DFT results

We ran DFT-PBEsol on Zr6PdIn (I4/mmm) and found that its formation energy is -0.25 eV/atom. When a neutral Ge-on-W antisite (next to 3 Ge and 7 Si) in W₃Mo₂GeSi₉ (Fmm2, #42) (45-atom cell) is calculated with DFT-r2SCAN, the mean outward shift of the defect site's first shell of neighbours is 0.067 Å and the largest shift of a host atom is 0.104 Å. When the neutral Cu interstitial in Co₄B₆O₁₃ (I4̄3m, #217) (46-atom cell) is calculated with DFT-HSE06 (remark: not the ground state), the computed widest gap near the Fermi level is 2.375 eV, the computed gap between filled and empty levels is 2.375 eV, the net spin moment of the cell is 23 μB and the largest spin moment on one atom is 2.621 μB. When a neutral vacancy on the Ir sublattice in Y₂IrNi₃ (R3̄m, #166) (24-atom cell) is calculated with DFT-r2SCAN, the density of states within about 0.4 eV of the Fermi level is 0.760 states/eV per atom. We ran DFT-HSE06 on a Ba₂AuCuAs₂(112̄0) slab (P6̄m2, #187) (4.4 Å film) and found that its ionization energy is 3.39 eV. We ran DFT-PBEsol on Ag₂H₂F₅ (Immm, #71) and found that its volume is 13.0 Å³/atom. When the neutral In self-interstitial in In₅AlN₅As (P3m1, #156) (36-atom cell, from the pure elements) is calculated with DFT (LDA) (remark: doubtful: it includes the strain energy of another functional's geometry), the formation energy is 0.57 eV. We ran r²SCAN+rVV10 on a neutral vacancy on the Pb sublattice (next to 4 S and 2 Se) in ordered PbS₀.₇₅Se₀.₂₅ (P1̄, #2) (32-atom cell, from the pure elements) (remark: doubtful) and found that its formation energy is 2.45 eV. When Cu₂HgSiS₃Se (Cm, #8) is calculated with DFT-HSE06, the volume is 20.3 Å³/atom. When S-site Br in PdAsS (P2₁3, #198) (1 in 8) is calculated with r²SCAN+SOC (remark: doubtful: it includes the strain energy of another functional's geometry), the substitution energy is 0.75 eV. When a VPdAu(1 1 0) slab (I4mm, #107) (5.8 Å film) is calculated with DFT-r2SCAN, the surface energy is 1.68 J/m2. When the neutral N interstitial in MgZr₉In₂ (P4/mmm, #123) (24-atom cell, from the pure elements) is calculated with SOGGA11 (remark: doubtful: it includes the strain energy of another functional's geometry), the formation energy is -3.29 eV. We ran SevenNet-l3i5 (machine-learned potential) on SiGeBi₆O₁₄ (C2, #5) and found that its bulk modulus is 125 GPa. We ran DFT (LDA) on the (101) surface of Y3Ag2In (P4/mmm) (10.3 Å film) (remark: doubtful: it includes the strain energy of another functional's geometry) and found that its surface energy is 1.41 J/m2. When a TaIr₂Ga(1 0 0) slab (I4/mmm, #139) (4.0 Å film) is calculated with DFT-r2SCAN, the work function is 4.91 eV. When BePb₃S₄ (P4̄3m, #215) is calculated with SCAN, the formation energy is -0.47 eV/atom. When Ti₂GaC (R3̄m, #166) is calculated with DFT-PBEsol, the volume is 13.4 Å³/atom. When MnCo₂Ru₃ (Amm2, #38) is calculated with SevenNet-l3i5 (machine-learned potential), the bulk modulus is 161 GPa. We ran PBEsol+SOC on Ir₄Al₂InSn₃ (Pm, #6) (remark: doubtful: it includes the strain energy of another functional's geometry) and found that its energy of mixing from Ir4In3Sn3 and Ir4Al3Sn3 in the P2/m structure is -4.226 meV/atom. We ran PBEsol+SOC on Ta-site Hf in GdTaO₄ (P2/c, #13) (25% Hf) and found that its computed widest gap near the Fermi level is 3.102 eV and its computed gap between filled and empty levels is 0.000 eV. We ran DFT-PBEsol on O-site P in a sheet of MoTlOCl₄ (1 in 4) and found that its electron affinity is 5.68 eV. We ran PET-OMat-S (machine-learned potential) on Hf₂ZrCN₂ (Immm, #71) and found that its formation energy is -1.58 eV/atom. We ran r²SCAN+rVV10 on Se-site Cl in Cu₂HgGeS₂Se₂ (C2, #5) (1 in 8) and found that its computed gap between filled and empty levels is 0.000 eV. When ZrNbFe₂P₂ (Pmn2₁, #31) is calculated with DFT-PBEsol, the density of states within about 0.4 eV of the Fermi level is 0.646 states/eV per atom, the shear modulus (Hill average) is 141.1 GPa, the Young's modulus (Hill average) is 354.7 GPa, the highest zone-centre vibration of the computed cell is 441.5 cm⁻¹, the energy of mixing from ZrFeP and NbFeP in the Pnma structure is 5.888 meV/atom and the Poisson's ratio (Hill average) is 0.257.